[r²SCAN] CoFe [P2/c, #13]: computed energy band gap = 0.00 eV; vs lab value: CoFe (phase not stated): band gap = 0 eV (metallic, no gap)
[PBEsol] ordered Ta₁.₅Nb₀.₅S₅ [P4mm, #99], 2 GPa: computed energy band gap = 0.00 eV
[rev-vdW-DF2] ordered Hf₀.₅Zr₀.₅O₂ [C2/c, #15]: computed energy band gap = 4.21 eV
[PBE] ordered PbSe₀.₁₂₅Te₀.₈₇₅ [C2/m, #12], uniaxially strained by -1.6% along [010]: computed energy band gap = 0.65 eV
[B3LYP] CsCl-type AuCs [Pm-3m, #221], 8 GPa: computed energy band gap = 1.37 eV; vs lab value: AuCs (CsCl type, Pm-3m) at ambient pressure: optical gap = 2.6 eV (298 K)
[HSE03] ordered CdS₀.₅Se₀.₅, sheet: computed energy band gap = 0.84 eV
[PBEsol] ordered W₀.₂₅Mo₀.₇₅N [C2/m, #12], uniaxially strained by +1.5% along [010]: computed energy band gap = 0.00 eV
[PBE] ordered Mg₀.₇₅Zn₀.₂₅Se [Cmmm, #65]: computed energy band gap = 0.48 eV